Calculated properties

| formula | symmetry | system | method | calculated band gap [eV] | experimental value |
|---|---|---|---|---|---|
| SnWO5 | Cc | uniaxial [010] strain of -3%, laterally clamped | GGA-PBEsol | 1.6 | - |
| SnGe3Se2Te2 | Pm | -3% biaxial strain in the (001) plane | LDA | 0.0 | - |
| ScInN2 | R-3m | +4.5% uniaxial strain along [1-100] | HSE06+D3(BJ) | 2.8 | - |
| RbMgBi | P4/nmm | cell parameters taken from KMgBi | revTPSS | 0.6 | - |
| rutile GeO2 | - | (001)-plane biaxial strain: +2.25%, cell clamped out of plane | HSE06 | 2.3 | unstrained GeO2 (rutile, P42/mnm): band gap = 4.6 eV |
| Eu2HgBi | Fm-3m | - | LDA | 0.0 | - |
| 6H-ZnS | P63mc | under biaxial strain of -1.6% in the (0001) plane | GGA-PBE | 2.3 | unstrained ZnS (6H, P63mc): band gap = 3.84 eV |
| Zr2NbVSi4 | Pmmm | - | rSCAN | 0.0 | - |